First-principles data

2×1-reconstructed Si0.5Ge0.5(100) surface, one F per dimer atom, etch step (*Ge)2(*SiF)GeF + F2(g) → (*Ge)(*SiF)GeF2 + *GeF (F2 breaking the Ge-Ge back bond), surface unit cell of 1.22 nm² by HSE06-D3(BJ)//r2SCAN+rVV10 (remark: not checked against measurements; one random arrangement of the alloy) -> adsorption energy of the reactant in the initial state, negative when bound 0.00 eV, product energy with respect to the separated reactants -5.51 eV